r²SCAN-D4//ωB97X-D3(BJ) run on gas-phase dissociation HfCp2F → HfCpF + Cp (remark: not checked against measurements) finished: bond dissociation energy at 0 K = 4.46 eV
HISS run on interstitial O in amorphous InGaZnO4, mean over sites, Fermi level at the conduction band minimum, against ½O2 (remark: a learned potential made the glass; not checked against measurements, and a related check on crystals missed) finished: formation energy (charge 0) = 0.88 eV, formation energy (charge -2) = -1.96 eV
ωB97M-V//ωB97X-D3(BJ) run on vapor-phase IrBr(CO) splitting into neutral IrBr and CO fragments (remark: not checked against measurements) finished: bond dissociation energy at 0 K = 2.33 eV
r²SCAN+rVV10 run on one N2 molecule on freestanding O-doped porous graphene (pore of one missing six-atom ring, 6 substitutional O atoms at the rim), at the top of the permeation barrier (remark: within the noise) finished: imaginary wavenumber along the path with the sheet held still = 62 cm-1
optB88-vdW//rev-vdW-DF2 run on the reaction HI* → H* + I* on Cu(111) (remark: the same calculation in rev-vdW-DF2 missed its lab check; the path may rise further; only an estimate, as no saddle converged) finished: activation barrier from the adsorbed reactant = 0.01 eV, energy of the transition state relative to the gas-phase reactant = -0.36 eV
rev-vdW-DF2 on r²SCAN+rVV10 geometries run on non-crystalline AlN, reaction Al-N + HF → Al-F + H-N of one molecule with one Al-N bond, avg. over 3 typical bond sites (remark: the same calculation in r2SCAN+rVV10 missed its lab check on reaction energies; a learned potential made the glass; the search is unsure in glasses with a metal; many such bonds gave no path; at some sites the attacked bond doesn't fully break) finished: reaction energy (from the free gas and the empty glass, negative if favourable) = 0.16 eV
rev-vdW-DF2//r²SCAN+rVV10 run on bare W(110), reaction Mo(CO)6 → Mo(CO)5* + CO* at a full inhibitor layer of butyltrihydroxysilane (bound by Si(nBu)(OH)3 → SiC4H11O3* + ½ H2; 5.4 per nm²), 1.48 nm² cell (remark: not checked against measurements; a structure isn't fully relaxed; from a constrained structure, not a true saddle; the inhibitors move aside, over an unknown barrier) finished: transition-state energy (relative to the separated reactants) = 8.03 eV, activation barrier (from the adsorbed state) = 8.38 eV, shift of the transition-state energy by the inhibitor (inhibited less uninhibited surface, each at its best site) = 12.87 eV
PBEsol ΔSCF on r²SCAN+rVV10 geometries run on α-cristobalite SiO2(101) with 4.9 Q³ silanols/nm², O atom (in Cl3H2Hf2O3; bonded to H and 2 Hf) of the adsorbed product of the step Hf-O-H* + HfCl4 → Hf-O-HfCl3* + HCl (earlier: HfCl4 binds at O-H and loses Cl as HCl, then H2O replaces the grafted group's Cl with OH, releasing HCl (three times)), coverage 0.61 × 10¹⁴ cm⁻² (remark: not checked against measurements; the product may have lower forms) finished: core-level O 1s binding-energy shift (relative to O bonded to 2 H in gaseous H2O) = -1.38 eV
transition-state theory on r²SCAN+rVV10 run on amorphous Si3N4 with 4.3 NH2 and 4.3 NH per nm², reaction N-H* + HfCp(OMe)3 → N-Hf(OMe)3* + CpH (HfCp(OMe)3 = (cyclopentadienyl)trimethoxohafnium), 1.16 nm² cell, gas at 10 Pa (remark: this method missed its lab check on sticking probabilities; its edge-sharing tetrahedra may be unusually reactive; one patch of a glass that a learned potential made; the slab has a lower form; with estimated vibrations) finished: log10 of the net rate per site in s⁻¹, ignoring competing reactions (150 °C) = -5.4, log10 of the net rate per site in s⁻¹, ignoring competing reactions (250 °C) = -5.4, log10 of the net rate per site in s⁻¹, ignoring competing reactions (350 °C) = -5.4, log10 of the net rate per site in s⁻¹, ignoring competing reactions (450 °C) = -5.4
DFT (LDA) run on monoclinic (P21/c) Hf0.5Zr0.5O2 with Al on 6.25% of the cation sites, Si on 3.12% of the cation sites and compensating vacancies on 1.56% of the O sites, stress-free, one quasi-random Zr15Hf14Al2SiO63 cell (remark: not checked against measurements) finished: mean optical permittivity = 4.95
harmonic transition-state theory on RPBE//rev-vdW-DF2 run on reaction Ru(acac)2(CO)2* → Ru(acac)(CO)2* + acac* on Ru(0001) precovered with 1.3 acac per nm², 1.59 nm² cell, acac: acetylacetonate (remark: the barrier may be too high, as the path starts above the reactants' lowest state; the saddle is mainly another motion than the bond's breaking; may be too fast, as any rise to the separated fragments isn't counted; the reactant is unbound in this method, so this means little) finished: log10 of the forward rate constant in s⁻¹ (200 °C) = 6.8, log10 of the forward rate constant in s⁻¹ (300 °C) = 8.0, log10 of the forward rate constant in s⁻¹ (400 °C) = 8.9
DFT-PBEsol run on asymmetric 38.8° grain boundary (-8 -11 10)/(16 -5 -2) (Σ95) in bcc Mo (remark: not checked against measurements) finished: grain boundary energy = 2.2 J/m²
HSE06-D3(BJ)//r²SCAN+rVV10 run on a-Ta2O5 (4.7 OH/nm²), reaction C5H7O2* + H* → Hacac at a full inhibitor layer of acetylacetone (enol) (bound by Hacac + OH* → C5H7O2* + H2O; 3.1 per nm²), in-plane cell area 1.27 nm² (remark: r2SCAN+rVV10 missed its lab check on layers' densities and losses; one patch of a glass that a learned potential made; other bonds change too; the gaseous product is hardly bound there; the slab has a lower form) finished: reaction energy (to the adsorbed products) = 1.10 eV
ωB97M-V//ωB97X-D3(BJ) run on gas-phase ion-pair formation e⁻ + SiCl3(NEtMe) → SiCl3⁻ + NEtMe⁺ (rearranged) + e⁻ (remark: not checked against measurements) finished: thermochemical threshold energy at 0 K = 6.37 eV
transition-state theory on r²SCAN+rVV10 run on otherwise H-covered Si0.75Ge0.25(001)-2×1, reaction SiHCl3(g) → SiHCl2* + Cl* (dissociative adsorption) at the two atoms of one dimer (bare Si and bare Si), 2.41 nm² cell (remark: this method missed its lab check on barriers; one random arrangement of the alloy) finished: log10 of the rate constant of crossing the barrier in s⁻¹ (from the adsorbed state, 800 °C) = 10.9, log10 of the rate constant of crossing the barrier in s⁻¹ (from the adsorbed state, 1000 °C) = 11.1
hybrid DFT (HSE06) run on 4H-SiC (P63mc), Sn on C's site, 4H polytype, hexagonal (h) C site, charge +1, 1 unpaired electron (remark: rough, as its electronic state depends on the k-points) finished: distance from Sn to Si (the nearest Si) = 2.28 Å, stretching force constant between Sn and Si (the nearest Si) = 18.2 eV/Å², distance from Sn to Si (the 2nd to 4th nearest Si) = 2.30 Å, stretching force constant between Sn and Si (the 2nd to 4th nearest Si) = 15.0 eV/Å²